DFT results

At the DFT-r2SCAN level, an As dangling bond (backed by two Ga) with added OH near the interface of Al2O3 on As-terminated GaAs(001) (0.7 Å into the GaAs from interface 1, the upper As-terminated (001) face of GaAs against Al2O3) (remark: one site in one model; shallow levels aren't counted; a lower structure may be missing; the passivant doesn't stay bonded at the defect; the defect moves or rebonds away from this site) shows a lowest-energy charge state over the entire GaAs bandgap of 0.00 e. At the TASK level, the oxygen vacancy near the interface between HfO2 and Ga-terminated GaAs(001) (2.3 Å into the amorphous HfO2 from interface 2, the lower cation-terminated (001) face of GaAs against HfO2, at a site bonded to 3 Hf) (remark: one site in one model; shallow levels aren't counted; the defect moves or rebonds away from this site; a lower structure may be missing) shows a lowest-energy charge state over the entire GaAs bandgap of 2 e.